Simulation summary

crystal & space group & theory & Re ε_r at 633 nm wavelength & imaginary relative permittivity (2nk) at 633 nm \\
\hline
YbIn3 & Pm-3m & r2SCAN & -28 & 24 \\
BaPdAg2Ga4 & R-3m & r2SCAN & -4.7 & 19 \\
BaMg6Sn4 & P-6m2 & r2SCAN & 16 & 26 \\
BaMgIn2Sn & Imm2 & r2SCAN & 6.2 & 25 \\
Pt3Cu4Au & I4/mmm & r2SCAN & -8.5 & 16 \\
Hf3Zr4TiN8 & R-3m & r2SCAN & -14 & 3.3 \\
La3Au4In4 & Immm & r2SCAN & 0.51 & 22 \\
LaY2Cu2Al7 & R-3m & r2SCAN & 1.3 & 29 \\